compound & case & functional & remark & e²Qq/h of ¹¹⁵In [MHz] & spin-up minus spin-down electron count in the atom's Voronoi cell [electrons] \\
\hline
c-In2O3 & (Zr_In + O_i) complex, charge 0, spin 1/2, on the In site with 6 O at a mean 2.19 Å, about C1 symmetry, nucleus: In with 6 O at 2.09 to 2.22 Å, 3.8 Å from the atom with the most spin & PBEsol on HSE06 geometries & this charge is never the stable one & 141 & 0.002 \\